* ScGaAlN3 [I4mm], +1.6% uniaxial strain along [001]: r2SCAN theoretical band gap 1.24 eV
* CsNaMoCl6 [P312], biaxially strained by -1.2% in the (0001) plane: LDA theoretical band gap 0.00 eV
* BaSn3Te4 [Cmmm], same cell size and shape as BaPb3Te4: MS0 theoretical band gap 0.48 eV
* Cu2InBTe2Se2 [P1]: r2SCAN theoretical band gap 0.88 eV